First-principles data

* SiB$_{4}$O$_{8}$ (space group Cc): r2SCAN calculated E$_{g}$^dir 8.07 eV
* AlAgGeSe$_{4}$ (space group I-4): r2SCAN net spin moment 0.00 μ_B/atom
* Ca6RuBi2 (space group P21/c), (011) surface: r2SCAN E$_{vac}$ − E$_{F}$ 2.91 eV
* Na4CoGa3O8 (space group R-3m): r2SCAN+rVV10 net spin moment 0.00 μ_B/atom